mBEEF gives a two-dimensional crystal of trigonal CdI2 [P-3m1, trigonal] (thickness of 3 layers) an electron affinity (EA) of 4.00 eV.

DFT (r2SCAN) predicts that monoclinic TiV4Cr [C2/m, monoclinic] has an a-axis length of 4.260 angstrom, a cell parameter along the b axis of 4.122 angstrom and a c of 9.246 angstrom.

hybrid DFT (HSE06) predicts that the (110) surface of TiTaMoIr [F-43m] (8.9 Å film) has a DOS within ~0.2 eV of EF of 0.473 states/eV per atom.

MS-PBEl gives the point defect P_{S} (site 3 of 6) in monoclinic Sb3AsS6 [P21/m, monoclinic] (substituted fraction x = 1/24) (remark: doubtful: it includes the strain energy of another functional's geometry) a substitution energy E_sub of 0.84 eV.

hybrid DFT (HSE06) predicts that the (311) Cu3Au-type Pt3In surface (6.0-Å-thick slab) has a DOS within ~0.2 eV of EF of 0.484 states/eV per atom.

DFT (r2SCAN) predicts that tetragonal YRu2Ge2 [I4/mmm, tetragonal] has a DOS within ~0.4 eV of EF of 0.486 states/eV per atom.

PET-OMat-S (machine-learned potential) gives monoclinic In3Se4 [C2/m, monoclinic] a bulk modulus B0 of 36 GPa.

DFT (r2SCAN) predicts that the (11-20) hexagonal LaAuSi surface [P-6m2, hexagonal] (10.8-Å-thick slab) has an average nearest-neighbour interatomic distance of 2.699 angstrom, a film thickness (nucleus to nucleus) of 8.829 angstrom and a smallest interatomic separation of 2.465 angstrom.

DFT (r2SCAN) gives the point defect Cd_{Sc} in hexagonal Sc2SbBi [P63/mmc, hexagonal] (substituted fraction x = 1/16) an a-axis length of 4.224 angstrom, a c of 13.82 angstrom, a mean distance between the dopant and its 6 nearest neighbours of 3.050 angstrom and a volumetric strain based on volume per atom of 0.620 %.

DFT-PBEsol predicts that the point defect Ru_{Ir} in tetragonal IrPdGe [P4/nmm, tetragonal] (substituted fraction x = 1/8) has an a-axis length of 3.852 angstrom, a c of 6.230 angstrom, a mean distance between the dopant and its 12 nearest neighbours of 2.673 angstrom and a volumetric strain based on volume per atom of 0.040 %.

hybrid DFT (HSE06) gives the point defect As_{N} (site 4 of 5) in trigonal Nb4V2CN5 [P3m1, trigonal] (substituted fraction x = 1/20) a DOS within ~0.4 eV of EF of 0.256 states/eV per atom.

DFT-PBEsol predicts that the (100) tetragonal Cs2CaCl2I2 surface [I4/mmm, tetragonal] (8.1-Å-thick slab) has a surface energy per unit area of 0.20 J m-2.

DFT-PBEsol gives the point defect Pb_{Nb} in B-Nb2O5 [C2/c, monoclinic] (substituted fraction x = 1/8) (remark: doubtful: the moment doesn't fit the electron count, so bands are partly filled on this k-mesh) a total spin moment per cell of 0.776 μ_B and a largest atomic spin magnetic moment of 0.097 μ_B.

HSEsol predicts that the (10-11) surface of Ni2Sn3 [R-3c] (10.5 Å film) has a vacuum work function of 4.28 eV.

DFT-PBEsol predicts that a (110) slab of MnFe3PtPd (thickness t ≈ 8 Å (ordered-cell indices)) (remark: doubtful) has an a-axis length of 4.512 angstrom, a cell parameter along the b axis of 7.799 angstrom, an average nearest-neighbour interatomic distance of 2.500 angstrom and a thickness excluding van der Waals radii of 6.579 angstrom.

r2SCAN+SOC predicts that the point defect Cu_{Au} in cubic Au12Ge [Im-3, cubic] (Cu doping level: 8.33%) has a DOS within ~0.4 eV of EF of 0.326 states/eV per atom.